DFT results

non-crystalline SiO₂ with 4.1 surface OH groups per square nanometer, reaction O-H* + AlMe2(OiPr) → O-AlMe2* + iPrOH (AlMe2(OiPr) = isopropoxodimethylaluminium) at a full inhibitor layer of (dimethylamino)trimethylsilane (bound by SiMe3(NMe2) + H* → SiC3H9* + C2H7N; 2.8 per nm²), less one molecule per cell,, lateral cell area 1.45 nm², under 10 Pa of gas | transition-state theory on optB88-vdW//r2SCAN+rVV10 (remark: not checked against measurements; from a constrained structure, not a true saddle; one patch of a glass that a learned potential made; the slab has a lower form; the true top may be higher; with estimated vibrations) | lg(r_net / s⁻¹) per site, competing pathways excluded, T = 150 °C 4.4 | lg(r_net / s⁻¹) per site, competing pathways excluded, T = 250 °C 4.2 | lg(r_net / s⁻¹) per site, competing pathways excluded, T = 350 °C 3.6
non-crystalline Si₃N₄ with 4.3 surface NH₂ and 4.3 surface NH per square nanometer, reaction [C2H4S2]H* + HfCl4 → [C2H4S2]HfCl3* + HCl at a full inhibitor layer of 1,2-ethanedithiol (bound by ethanedithiol + NH2* → C2H5S2* + NH3; 3.4 per nm²), less one molecule per cell,, lateral cell area 1.16 nm², under 10 Pa of gas | transition-state theory on ωB97M-V//r2SCAN+rVV10 (remark: not checked against measurements; a lower path may exist; its edge-sharing tetrahedra may be unusually reactive; one patch of a glass that a learned potential made; the reference layer relaxed to a lower form; the slab has a lower form; with estimated vibrations) | lg(r_net / s⁻¹) per site, competing pathways excluded, T = 150 °C -7.3 | lg(r_net / s⁻¹) per site, competing pathways excluded, T = 250 °C -3.5 | lg(r_net / s⁻¹) per site, competing pathways excluded, T = 350 °C -2.6
bare Ru(0001), reaction [C4H9S]* + Hf(NMe2)4 → NMe2* + [C4H9S]Hf(NMe2)3 (Hf(NMe2)4 = tetrakis(dimethylamido)hafnium) at a full inhibitor layer of butanethiol (bound by BuSH → C4H9S* + ½ H2; 5.7 per nm²), 1.57 nm² cell, gas at 10 Pa | transition-state theory on rev-vdW-DF2//r2SCAN+rVV10 (remark: not checked against measurements; a surface atom is drawn up, over an unknown barrier; an inhibitor lifts off the surface, over an unknown barrier; from a constrained structure, not a true saddle; the final products' energy is unknown; with estimated vibrations) | lg(r_net / s⁻¹) per site, competing pathways excluded, T = 150 °C -66.6 | lg(r_net / s⁻¹) per site, competing pathways excluded, T = 250 °C -55.1 | lg(r_net / s⁻¹) per site, competing pathways excluded, T = 350 °C -47.3